Computed values

r²SCAN gives C in Fd-3m (in tension along [221], other stresses relaxed) a shortest C-C distance (among the unstrained crystal's neighbours, at the highest stress) of 1.53 Å and a longest C-C distance (among the unstrained crystal's neighbours, at the highest stress) of 1.80 Å. r²SCAN gives the (0001) twin boundary in WC-type WC a shortest C-C distance of 2.79 Å, a shortest C-W distance of 2.17 Å and a shortest W-W distance of 2.82 Å.